Relaxed structures from a DFT study of an adlayer of MeCp on Al-terminated D023-ZrAl3(110)

They can include metastable forms and reference structures, such as a clean host or a free molecule. Learned potentials proposed many of the starting structures, and made any amorphous part.

A slab (Al110C30H35Zr30), relaxed in rev-vdW-DF2 with the first 80 atoms held:
205
Lattice="16.5987 0 0 -7.5872 14.7631 0 0 0 27.5" pbc="T T F"
Al 8.299 0 6
Al 15.389 0.738 6
Al 5.881 1.476 6
Al 12.971 2.215 6
Al 3.462 2.953 6
Al 10.552 3.691 6
Al 1.044 4.429 6
Al 8.134 5.167 6
Al -1.375 5.905 6
Al 5.715 6.643 6
Al -3.794 7.382 6
Al 3.296 8.12 6
Al 10.386 8.858 6
Al 0.878 9.596 6
Al 7.968 10.334 6
Al -1.541 11.072 6
Al 5.549 11.81 6
Al -3.959 12.549 6
Al 3.131 13.287 6
Al -6.378 14.025 6
Al 3.546 0.37 7.417
Zr 10.692 1.2 7.417
Zr 1.07 1.753 7.417
Al 8.216 2.583 7.417
Al -1.292 3.323 7.417
Zr 5.854 4.153 7.417
Zr 12.831 4.705 7.417
Al 3.379 5.535 7.417
Al 10.47 6.275 7.417
Zr 1.017 7.105 7.417
Zr 7.994 7.658 7.417
Al -1.458 8.488 7.417
Al 5.633 9.228 7.417
Zr -3.82 10.058 7.417
Zr 3.157 10.611 7.417
Al 10.303 11.441 7.417
Al 0.796 12.181 7.417
Zr 7.942 13.011 7.417
Zr -1.68 13.563 7.417
Al 5.466 14.393 7.417
Al 8.299 0 8.834
Al 15.389 0.738 8.834
Al 5.881 1.476 8.834
Al 12.971 2.215 8.834
Al 3.462 2.953 8.834
Al 10.552 3.691 8.834
Al 1.044 4.429 8.834
Al 8.134 5.167 8.834
Al -1.375 5.905 8.834
Al 5.715 6.643 8.834
Al -3.794 7.382 8.834
Al 3.296 8.12 8.834
Al 10.386 8.858 8.834
Al 0.878 9.596 8.834
Al 7.968 10.334 8.834
Al -1.541 11.072 8.834
Al 5.549 11.81 8.834
Al -3.959 12.549 8.834
Al 3.131 13.287 8.834
Al -6.378 14.025 8.834
Zr 3.488 0.276 10.25
Al 10.634 1.106 10.25
Al 1.127 1.846 10.25
Zr 8.273 2.676 10.25
Zr -1.349 3.229 10.25
Al 5.797 4.059 10.25
Al 12.889 4.799 10.25
Zr 3.436 5.629 10.25
Zr 10.413 6.182 10.25
Al 0.96 7.012 10.25
Al 8.051 7.752 10.25
Zr -1.401 8.582 10.25
Zr 5.576 9.134 10.25
Al -3.877 9.964 10.25
Al 3.214 10.704 10.25
Zr 10.36 11.534 10.25
Zr 0.738 12.087 10.25
Al 7.885 12.917 10.25
Al -1.623 13.657 10.25
Zr 5.523 14.487 10.25
Al 8.299 0.003 11.586
Al 5.884 1.479 11.572
Al 3.46 2.961 11.582
Al 1.043 4.429 11.587
Al -1.374 5.898 11.579
Al -3.791 7.38 11.571
Al 10.385 8.862 11.573
Al 7.977 10.335 11.584
Al 5.552 11.808 11.57
Al 3.121 13.286 11.575
Al 15.384 0.743 11.701
Al 12.98 2.209 11.704
Al 10.543 3.694 11.704
Al 8.14 5.164 11.701
Al 5.704 6.651 11.706
Al 3.302 8.116 11.7
Al 0.868 9.603 11.703
Al -1.531 11.068 11.701
Al -3.966 12.554 11.699
Al -6.367 14.019 11.702
Zr 10.688 1.191 13.041
Zr 1.077 1.761 13.039
Zr 5.849 4.147 13.042
Zr 12.838 4.711 13.039
Zr 1.01 7.096 13.046
Zr 8 7.667 13.047
Zr -3.828 10.049 13.044
Zr 3.162 10.622 13.047
Zr 7.94 13.001 13.041
Zr -1.673 13.573 13.047
Al 3.436 5.631 13.343
Al 10.361 11.538 13.341
Al 0.738 12.086 13.34
Al 3.471 0.247 13.437
Al 8.28 2.689 13.352
Al -1.357 3.214 13.36
Al -1.389 8.608 13.428
Al 10.392 6.14 13.453
Al 5.553 9.099 13.451
Al 5.555 14.535 13.476
Al 8.304 0.005 14.229
Al 5.878 1.481 14.202
Al 3.463 2.947 14.223
Al 1.04 4.422 14.229
Al -1.382 5.903 14.214
Al 12.795 7.376 14.2
Al 10.386 8.853 14.205
Al 7.958 10.333 14.225
Al 5.555 11.821 14.197
Al 3.143 13.287 14.208
Al 15.451 0.731 14.629
Al 12.944 2.259 14.648
Al 10.575 3.643 14.629
Al 8.087 5.196 14.629
Al 5.733 6.602 14.629
Al 3.234 8.133 14.616
Al 0.909 9.585 14.61
Al -1.575 11.106 14.606
Al -3.922 12.515 14.609
Al -6.412 14.03 14.615
H -1.32 3.028 16.616
H 10.818 0.416 16.652
C 14.674 2.13 16.744
H 7.903 3.234 16.654
C 8.673 4.001 16.734
H 2.907 6.456 16.713
C 5.145 6.77 16.737
C 3.741 7.157 16.733
C 0.444 10.199 16.716
C -0.773 11.013 16.717
H -5.12 11.494 16.75
C -4.938 12.57 16.731
C -5.997 13.577 16.722
C 10.096 3.753 16.761
H 9.59 8.082 16.786
H 5.046 11.122 16.834
H -0.744 12.1 16.825
C 15.162 0.803 16.882
H 5.38 0.965 16.889
C 13.251 2.09 16.87
H -2.641 7.214 16.856
H 1.426 10.652 16.872
H 10.488 2.766 17.01
C 8.471 5.371 17.008
H 5.429 5.745 16.996
H 9.571 13.303 16.969
C 2.216 0.045 17.13
H 16.202 0.56 17.089
H 12.662 2.974 17.117
C 10.715 5.002 17.143
C 5.878 7.946 17.139
C 3.682 8.527 17.065
C -1.831 10.162 17.141
C -3.741 13.227 17.092
C 12.881 0.727 17.21
H 1.717 1.011 17.219
H 7.507 5.836 17.197
H 6.963 8.013 17.233
C 0.054 8.896 17.152
H 2.773 9.103 17.223
H -2.772 12.754 17.24
C 6.447 14.724 17.192
H 11.788 5.167 17.252
C 9.745 5.985 17.268
H 0.716 8.037 17.264
C 5.005 9.015 17.297
H -2.875 10.452 17.26
H 6.493 13.647 17.35
C -4.005 14.61 17.311
C -1.334 8.861 17.364
C 11.498 0.251 17.508
C 9.954 7.426 17.6
C 5.353 10.426 17.64
C 4.604 0.875 17.673
C -2.148 7.664 17.739
H 3.906 13.938 17.735
H 4.148 1.867 17.805
H 11.018 7.649 17.761
H 6.436 10.548 17.792
H -1.524 6.881 18.194
H 11.068 0.781 18.375
H 9.403 7.715 18.511
H -2.942 7.928 18.454
H 5.128 0.612 18.606
H 4.838 10.759 18.556

A slab (Al110C36H42Zr30), relaxed in rev-vdW-DF2 with the first 80 atoms held:
218
Lattice="16.5987 0 0 -7.5872 14.7631 0 0 0 27.5" pbc="T T F"
Al 8.299 0 6
Al 15.389 0.738 6
Al 5.881 1.476 6
Al 12.971 2.215 6
Al 3.462 2.953 6
Al 10.552 3.691 6
Al 1.044 4.429 6
Al 8.134 5.167 6
Al -1.375 5.905 6
Al 5.715 6.643 6
Al -3.794 7.382 6
Al 3.296 8.12 6
Al 10.386 8.858 6
Al 0.878 9.596 6
Al 7.968 10.334 6
Al -1.541 11.072 6
Al 5.549 11.81 6
Al -3.959 12.549 6
Al 3.131 13.287 6
Al -6.378 14.025 6
Al 3.546 0.37 7.417
Zr 10.692 1.2 7.417
Zr 1.07 1.753 7.417
Al 8.216 2.583 7.417
Al -1.292 3.323 7.417
Zr 5.854 4.153 7.417
Zr 12.831 4.705 7.417
Al 3.379 5.535 7.417
Al 10.47 6.275 7.417
Zr 1.017 7.105 7.417
Zr 7.994 7.658 7.417
Al -1.458 8.488 7.417
Al 5.633 9.228 7.417
Zr -3.82 10.058 7.417
Zr 3.157 10.611 7.417
Al 10.303 11.441 7.417
Al 0.796 12.181 7.417
Zr 7.942 13.011 7.417
Zr -1.68 13.563 7.417
Al 5.466 14.393 7.417
Al 8.299 0 8.834
Al 15.389 0.738 8.834
Al 5.881 1.476 8.834
Al 12.971 2.215 8.834
Al 3.462 2.953 8.834
Al 10.552 3.691 8.834
Al 1.044 4.429 8.834
Al 8.134 5.167 8.834
Al -1.375 5.905 8.834
Al 5.715 6.643 8.834
Al -3.794 7.382 8.834
Al 3.296 8.12 8.834
Al 10.386 8.858 8.834
Al 0.878 9.596 8.834
Al 7.968 10.334 8.834
Al -1.541 11.072 8.834
Al 5.549 11.81 8.834
Al -3.959 12.549 8.834
Al 3.131 13.287 8.834
Al -6.378 14.025 8.834
Zr 3.488 0.276 10.25
Al 10.634 1.106 10.25
Al 1.127 1.846 10.25
Zr 8.273 2.676 10.25
Zr -1.349 3.229 10.25
Al 5.797 4.059 10.25
Al 12.889 4.799 10.25
Zr 3.436 5.629 10.25
Zr 10.413 6.182 10.25
Al 0.96 7.012 10.25
Al 8.051 7.752 10.25
Zr -1.401 8.582 10.25
Zr 5.576 9.134 10.25
Al -3.877 9.964 10.25
Al 3.214 10.704 10.25
Zr 10.36 11.534 10.25
Zr 0.738 12.087 10.25
Al 7.885 12.917 10.25
Al -1.623 13.657 10.25
Zr 5.523 14.487 10.25
Al 5.877 1.475 11.565
Al 3.462 2.951 11.561
Al 1.049 4.428 11.569
Al -1.375 5.902 11.573
Al 12.802 7.381 11.569
Al 10.381 8.87 11.612
Al 7.978 10.336 11.631
Al 5.552 11.816 11.576
Al 3.131 13.286 11.585
Al 0.713 14.758 11.572
Al 15.383 0.739 11.699
Al 12.978 2.209 11.706
Al 10.541 3.695 11.708
Al 8.139 5.168 11.698
Al 5.707 6.651 11.698
Al 3.306 8.115 11.698
Al 0.87 9.601 11.704
Al -1.536 11.066 11.699
Al -3.97 12.553 11.699
Al -6.365 14.018 11.699
Zr 10.689 1.185 13.04
Zr 1.075 1.765 13.034
Zr 5.848 4.138 13.028
Zr 12.83 4.709 13.049
Zr 1.008 7.092 13.035
Zr 7.991 7.668 13.029
Zr -3.825 10.049 13.037
Zr 3.161 10.613 13.045
Zr 7.945 13.005 13.034
Zr -1.669 13.568 13.035
Al 10.35 11.511 13.312
Al 3.482 0.259 13.382
Al 8.297 2.711 13.448
Al 3.445 5.644 13.391
Al 10.392 6.169 13.391
Al 5.588 9.14 13.377
Al 0.729 12.064 13.374
Al 5.535 14.5 13.361
Al -1.38 3.186 13.472
Al -1.38 8.615 13.454
Al 5.894 1.477 14.192
Al 3.46 2.955 14.181
Al 1.026 4.427 14.198
Al -1.379 5.911 14.203
Al 12.798 7.381 14.192
Al 5.558 11.821 14.209
Al 3.134 13.281 14.226
Al 0.71 14.76 14.202
Al 10.362 8.836 14.357
Al 7.978 10.324 14.415
Al 15.44 0.682 14.628
Al 12.921 2.214 14.65
Al 10.589 3.658 14.649
Al 8.079 5.214 14.618
Al 5.746 6.628 14.595
Al 3.258 8.141 14.591
Al 0.922 9.578 14.637
Al -1.592 11.1 14.632
Al -3.92 12.524 14.6
Al -6.402 14.041 14.598
H 11.005 10.335 16.283
C 10.047 9.861 16.488
C 8.768 10.561 16.521
H 8.678 11.647 16.464
H 10.033 0.926 16.638
H 13.501 4.875 16.636
H 9.981 6.092 16.597
H -3.611 8.714 16.619
H 5.835 14.472 16.596
C 13.907 0.676 16.732
C 9.521 5.116 16.721
C 5.157 7.047 16.707
C 3.993 7.942 16.705
H 0.317 12.048 16.671
C -4.51 12.874 16.728
C -5.764 13.649 16.742
C 13.236 1.94 16.836
H 4.395 2.269 16.826
C 10.223 3.864 16.82
H 4.074 9.021 16.848
C 0.578 9.815 16.814
H 5.848 10.386 16.841
C -0.137 11.062 16.765
C 15.291 0.901 16.923
H 2.258 3.965 16.883
C 8.145 4.858 16.917
H 6.164 7.425 16.91
C -1.51 10.78 16.959
H -4.494 11.821 17.021
H -6.714 13.181 17.011
H 16.016 0.111 17.109
C 2.177 0.217 17.099
H 12.178 2.001 17.092
H 11.277 3.835 17.103
H 7.395 5.628 17.088
C 4.674 5.766 17.114
C 2.883 7.155 17.105
C -0.398 8.799 17.146
H 1.637 9.774 17.078
C -3.479 13.794 17.081
H 1.483 1.052 17.196
C -1.133 2.296 17.235
C 9.247 2.857 17.196
C 14.234 2.927 17.215
C 8.001 3.461 17.214
H 5.28 4.864 17.205
H 1.863 7.512 17.22
C 9.868 8.639 17.168
C -1.655 9.37 17.225
H -2.276 11.525 17.164
H -2.415 13.567 17.156
C 3.571 0.311 17.274
C 3.286 5.823 17.317
H -0.197 7.733 17.255
H 10.652 7.904 17.345
C 7.867 9.749 17.281
H -0.178 2.788 17.419
H 7.056 2.951 17.398
C 9.544 1.425 17.494
C 13.967 4.368 17.502
C -2.948 8.684 17.507
C 4.351 1.531 17.649
C 8.53 8.556 17.613
H 8.621 0.87 17.722
C 2.376 4.7 17.702
H -1.697 4.901 17.737
C 6.501 10.177 17.709
H -2.792 7.628 17.774
H 5.387 1.265 17.907
H 1.373 5.078 17.951
H 8.1 7.725 18.172
H -3.497 9.171 18.33
H 6.013 9.418 18.334
H 6.554 11.113 18.289
H 10.219 1.324 18.361
H 13.285 4.489 18.361
H 3.906 2.04 18.518
H 2.756 4.151 18.577

A slab (Al110C36H42Zr30), relaxed in rev-vdW-DF2 with the first 80 atoms held:
218
Lattice="16.5987 0 0 -7.5872 14.7631 0 0 0 27.5" pbc="T T F"
Al 8.299 0 6
Al 15.389 0.738 6
Al 5.881 1.476 6
Al 12.971 2.215 6
Al 3.462 2.953 6
Al 10.552 3.691 6
Al 1.044 4.429 6
Al 8.134 5.167 6
Al -1.375 5.905 6
Al 5.715 6.643 6
Al -3.794 7.382 6
Al 3.296 8.12 6
Al 10.386 8.858 6
Al 0.878 9.596 6
Al 7.968 10.334 6
Al -1.541 11.072 6
Al 5.549 11.81 6
Al -3.959 12.549 6
Al 3.131 13.287 6
Al -6.378 14.025 6
Al 3.546 0.37 7.417
Zr 10.692 1.2 7.417
Zr 1.07 1.753 7.417
Al 8.216 2.583 7.417
Al -1.292 3.323 7.417
Zr 5.854 4.153 7.417
Zr 12.831 4.705 7.417
Al 3.379 5.535 7.417
Al 10.47 6.275 7.417
Zr 1.017 7.105 7.417
Zr 7.994 7.658 7.417
Al -1.458 8.488 7.417
Al 5.633 9.228 7.417
Zr -3.82 10.058 7.417
Zr 3.157 10.611 7.417
Al 10.303 11.441 7.417
Al 0.796 12.181 7.417
Zr 7.942 13.011 7.417
Zr -1.68 13.563 7.417
Al 5.466 14.393 7.417
Al 8.299 0 8.834
Al 15.389 0.738 8.834
Al 5.881 1.476 8.834
Al 12.971 2.215 8.834
Al 3.462 2.953 8.834
Al 10.552 3.691 8.834
Al 1.044 4.429 8.834
Al 8.134 5.167 8.834
Al -1.375 5.905 8.834
Al 5.715 6.643 8.834
Al -3.794 7.382 8.834
Al 3.296 8.12 8.834
Al 10.386 8.858 8.834
Al 0.878 9.596 8.834
Al 7.968 10.334 8.834
Al -1.541 11.072 8.834
Al 5.549 11.81 8.834
Al -3.959 12.549 8.834
Al 3.131 13.287 8.834
Al -6.378 14.025 8.834
Zr 3.488 0.276 10.25
Al 10.634 1.106 10.25
Al 1.127 1.846 10.25
Zr 8.273 2.676 10.25
Zr -1.349 3.229 10.25
Al 5.797 4.059 10.25
Al 12.889 4.799 10.25
Zr 3.436 5.629 10.25
Zr 10.413 6.182 10.25
Al 0.96 7.012 10.25
Al 8.051 7.752 10.25
Zr -1.401 8.582 10.25
Zr 5.576 9.134 10.25
Al -3.877 9.964 10.25
Al 3.214 10.704 10.25
Zr 10.36 11.534 10.25
Zr 0.738 12.087 10.25
Al 7.885 12.917 10.25
Al -1.623 13.657 10.25
Zr 5.523 14.487 10.25
Al 5.877 1.474 11.566
Al 3.461 2.952 11.561
Al 1.049 4.428 11.569
Al -1.376 5.903 11.569
Al 12.802 7.381 11.577
Al 10.38 8.868 11.613
Al 7.978 10.336 11.631
Al 5.551 11.816 11.577
Al 3.131 13.286 11.577
Al 0.713 14.758 11.563
Al 15.384 0.739 11.7
Al 12.978 2.21 11.705
Al 10.541 3.696 11.707
Al 8.139 5.169 11.698
Al 5.707 6.651 11.698
Al 3.306 8.116 11.701
Al 0.869 9.601 11.707
Al -1.535 11.065 11.704
Al -3.969 12.554 11.699
Al -6.365 14.018 11.699
Zr 10.689 1.185 13.037
Zr 1.075 1.765 13.035
Zr 5.847 4.138 13.027
Zr 1.007 7.091 13.033
Zr 7.989 7.667 13.032
Zr -3.829 10.049 13.031
Zr 7.944 13.006 13.034
Zr -1.669 13.566 13.041
Zr 12.828 4.709 13.051
Zr 3.158 10.612 13.053
Al 10.347 11.51 13.309
Al 3.481 0.256 13.386
Al 8.298 2.715 13.444
Al 3.442 5.642 13.386
Al 10.393 6.17 13.391
Al -1.383 8.615 13.439
Al 5.583 9.137 13.386
Al 0.722 12.057 13.4
Al 5.539 14.504 13.36
Al -1.381 3.185 13.472
Al 8.299 0.004 14.184
Al 5.894 1.476 14.192
Al 3.46 2.953 14.18
Al 1.025 4.427 14.198
Al -1.382 5.91 14.196
Al -3.798 7.388 14.208
Al 5.559 11.821 14.21
Al 3.141 13.286 14.209
Al 10.364 8.835 14.36
Al 7.977 10.325 14.414
Al 15.442 0.684 14.63
Al 12.92 2.214 14.65
Al 10.588 3.656 14.649
Al 8.079 5.214 14.617
Al 5.741 6.621 14.596
Al 3.25 8.137 14.601
Al -1.604 11.085 14.645
Al -3.925 12.516 14.601
Al -6.403 14.04 14.599
Al 0.915 9.574 14.656
H 10.999 10.338 16.275
C 10.043 9.861 16.483
C 8.761 10.554 16.52
H 8.665 11.64 16.473
H 10.015 0.911 16.62
H 13.484 4.874 16.64
H 9.958 6.082 16.605
H 5.844 14.47 16.596
C 13.911 0.676 16.732
C 9.501 5.104 16.723
C 5.132 7.022 16.712
C 3.951 7.897 16.721
H 1.549 12.3 16.727
C -4.521 12.857 16.729
C -5.764 13.649 16.743
C 13.234 1.937 16.837
H 4.447 2.228 16.826
C 10.21 3.853 16.816
H 5.831 10.315 16.82
H -0.039 13.109 16.767
C 15.294 0.908 16.922
H 2.308 3.871 16.893
C 8.128 4.84 16.924
H 6.133 7.415 16.915
H 4.016 8.974 16.887
C 0.544 9.689 16.867
C -1.521 10.701 16.924
C -0.122 10.957 16.936
H -0.301 7.589 16.957
C -0.476 8.664 16.983
H -2.679 8.771 17.001
C -1.713 9.273 17.003
H -4.518 11.803 17.018
H -6.72 13.195 17.014
H 16.023 0.121 17.11
C 2.196 0.212 17.101
H 12.175 1.992 17.091
H 11.262 3.829 17.106
H 7.372 5.604 17.092
C 4.674 5.73 17.108
C 2.857 7.086 17.118
C -3.478 13.761 17.083
H 1.514 1.057 17.197
C -1.137 2.304 17.234
C 9.237 2.842 17.192
C 14.226 2.929 17.215
C 7.989 3.442 17.216
H 5.295 4.837 17.187
H 1.829 7.417 17.242
C 9.871 8.633 17.153
H 1.587 9.581 17.176
H -2.27 11.441 17.199
C 0.543 12.269 17.177
H -2.419 13.515 17.161
C 3.592 0.286 17.276
C 3.285 5.761 17.317
H 10.661 7.901 17.322
C 7.864 9.729 17.273
H -0.185 2.8 17.419
H 7.046 2.929 17.401
C 9.536 1.409 17.484
C 13.952 4.367 17.505
C 8.534 8.539 17.597
H 8.615 0.855 17.721
C 4.392 1.492 17.65
C 2.395 4.62 17.703
H -1.718 4.906 17.744
C 6.489 10.139 17.692
H 5.424 1.208 17.907
H 1.38 4.979 17.929
H 8.108 7.701 18.148
H 10.222 1.305 18.342
H 6.017 9.382 18.332
H 6.522 11.088 18.253
H 0.66 12.436 18.262
H 13.267 4.484 18.363
H 3.957 2.01 18.519
H 2.773 4.094 18.593

A slab (Al110C36H42Zr30), relaxed in rev-vdW-DF2 with the first 80 atoms held:
218
Lattice="16.5987 0 0 -7.5872 14.7631 0 0 0 27.5" pbc="T T F"
Al 8.299 0 6
Al 15.389 0.738 6
Al 5.881 1.476 6
Al 12.971 2.215 6
Al 3.462 2.953 6
Al 10.552 3.691 6
Al 1.044 4.429 6
Al 8.134 5.167 6
Al -1.375 5.905 6
Al 5.715 6.643 6
Al -3.794 7.382 6
Al 3.296 8.12 6
Al 10.386 8.858 6
Al 0.878 9.596 6
Al 7.968 10.334 6
Al -1.541 11.072 6
Al 5.549 11.81 6
Al -3.959 12.549 6
Al 3.131 13.287 6
Al -6.378 14.025 6
Al 3.546 0.37 7.417
Zr 10.692 1.2 7.417
Zr 1.07 1.753 7.417
Al 8.216 2.583 7.417
Al -1.292 3.323 7.417
Zr 5.854 4.153 7.417
Zr 12.831 4.705 7.417
Al 3.379 5.535 7.417
Al 10.47 6.275 7.417
Zr 1.017 7.105 7.417
Zr 7.994 7.658 7.417
Al -1.458 8.488 7.417
Al 5.633 9.228 7.417
Zr -3.82 10.058 7.417
Zr 3.157 10.611 7.417
Al 10.303 11.441 7.417
Al 0.796 12.181 7.417
Zr 7.942 13.011 7.417
Zr -1.68 13.563 7.417
Al 5.466 14.393 7.417
Al 8.299 0 8.834
Al 15.389 0.738 8.834
Al 5.881 1.476 8.834
Al 12.971 2.215 8.834
Al 3.462 2.953 8.834
Al 10.552 3.691 8.834
Al 1.044 4.429 8.834
Al 8.134 5.167 8.834
Al -1.375 5.905 8.834
Al 5.715 6.643 8.834
Al -3.794 7.382 8.834
Al 3.296 8.12 8.834
Al 10.386 8.858 8.834
Al 0.878 9.596 8.834
Al 7.968 10.334 8.834
Al -1.541 11.072 8.834
Al 5.549 11.81 8.834
Al -3.959 12.549 8.834
Al 3.131 13.287 8.834
Al -6.378 14.025 8.834
Zr 3.488 0.276 10.25
Al 10.634 1.106 10.25
Al 1.127 1.846 10.25
Zr 8.273 2.676 10.25
Zr -1.349 3.229 10.25
Al 5.797 4.059 10.25
Al 12.889 4.799 10.25
Zr 3.436 5.629 10.25
Zr 10.413 6.182 10.25
Al 0.96 7.012 10.25
Al 8.051 7.752 10.25
Zr -1.401 8.582 10.25
Zr 5.576 9.134 10.25
Al -3.877 9.964 10.25
Al 3.214 10.704 10.25
Zr 10.36 11.534 10.25
Zr 0.738 12.087 10.25
Al 7.885 12.917 10.25
Al -1.623 13.657 10.25
Zr 5.523 14.487 10.25
Al 8.298 0.003 11.575
Al 5.881 1.477 11.591
Al 3.465 2.957 11.634
Al 1.042 4.426 11.568
Al -1.376 5.903 11.585
Al -3.789 7.381 11.571
Al 10.384 8.86 11.567
Al 7.971 10.333 11.568
Al 5.55 11.805 11.567
Al 3.131 13.285 11.572
Al 15.383 0.744 11.699
Al 12.978 2.209 11.706
Al 10.544 3.695 11.707
Al 8.14 5.166 11.694
Al 5.705 6.65 11.699
Al 3.303 8.111 11.697
Al 0.868 9.601 11.706
Al -1.531 11.069 11.698
Al -3.968 12.559 11.7
Al -6.366 14.02 11.7
Zr 10.686 1.191 13.044
Zr 1.07 1.756 13.038
Zr 5.861 4.154 12.994
Zr 12.837 4.711 13.044
Zr 1.012 7.097 13.045
Zr 8.002 7.668 13.035
Zr -3.822 10.045 13.033
Zr 3.167 10.617 13.041
Zr 7.932 12.998 13.03
Zr -1.675 13.569 13.05
Al 3.433 5.594 13.327
Al 3.509 0.32 13.404
Al 8.275 2.694 13.377
Al -1.364 3.206 13.367
Al -1.393 8.589 13.355
Al 5.559 9.096 13.438
Al 10.364 11.539 13.375
Al 0.723 12.05 13.447
Al 10.39 6.14 13.461
Al 5.546 14.528 13.464
Al 8.303 0.004 14.202
Al 1.015 4.42 14.194
Al -1.378 5.903 14.228
Al 12.8 7.382 14.202
Al 10.387 8.844 14.195
Al 7.956 10.332 14.194
Al 5.548 11.819 14.195
Al 3.129 13.281 14.2
Al 5.885 1.474 14.302
Al 3.434 2.966 14.421
Al 15.455 0.715 14.622
Al 8.078 5.191 14.613
Al 5.727 6.579 14.609
Al 3.252 8.128 14.602
Al 0.908 9.556 14.635
Al -1.589 11.092 14.613
Al -3.926 12.513 14.588
Al -6.41 14.031 14.588
Al 12.941 2.247 14.652
Al 10.587 3.653 14.651
H 6.176 3.376 16.183
C 5.337 2.774 16.524
C 3.946 3.229 16.507
H 3.707 4.298 16.518
H 10.82 0.517 16.623
H -1.184 2.891 16.621
H 12.745 5.422 16.627
C 14.766 2.024 16.737
H 8.231 2.931 16.665
H 2.888 6.573 16.745
C 5.146 6.766 16.72
C 3.76 7.227 16.725
H -1.823 9.296 16.691
C -1.034 10.047 16.74
C -4.484 12.958 16.695
C -5.773 13.663 16.701
C 13.333 2.064 16.831
H 1.146 2.307 16.77
C 8.843 3.827 16.758
H 9.227 9.735 16.848
C 0.39 9.751 16.754
H 5.242 11.123 16.839
H 0.199 14.072 16.775
C 15.176 0.683 16.924
C 10.27 3.838 16.853
C 8.385 5.161 16.901
H -3.547 13.491 16.875
H -5.822 14.732 16.916
H 5.379 5.736 17.002
H 0.741 8.752 17.032
H 16.204 0.377 17.106
H 10.827 2.94 17.117
H 12.818 2.985 17.105
H 7.354 5.433 17.116
C 5.94 7.901 17.117
C 3.777 8.595 17.068
C -1.186 11.413 17.051
C -4.76 11.62 17.094
C 9.848 12.708 17.102
C 12.891 0.73 17.201
C 10.672 5.193 17.188
C 9.534 5.981 17.184
H 7.027 7.903 17.21
H 2.901 9.218 17.217
H -4.028 10.817 17.19
C 1.043 10.976 17.153
H -2.129 11.929 17.215
H 8.779 12.898 17.2
C 6.416 14.669 17.218
C 5.391 1.588 17.262
C 3.213 2.306 17.347
H 9.513 7.06 17.337
C 5.122 9.015 17.286
H 2.119 11.121 17.255
C 10.458 11.458 17.306
C 0.103 11.984 17.302
H 6.399 13.593 17.394
C 11.485 0.319 17.485
H 6.286 0.997 17.452
C 12.068 5.637 17.474
C 5.538 10.408 17.631
C 0.361 13.411 17.65
C 1.766 2.447 17.678
H 12.106 6.721 17.665
C 9.775 10.186 17.697
H 3.845 14.005 17.706
C 4.085 1.304 17.756
H 6.627 10.484 17.758
H 1.394 13.56 17.991
H 1.535 3.457 18.056
H 10.501 9.439 18.051
H 3.815 0.451 18.378
H 11.069 0.862 18.351
H 1.445 1.722 18.439
H 12.48 5.125 18.361
H -0.318 13.759 18.445
H 9.043 10.353 18.503
H 5.059 10.753 18.563
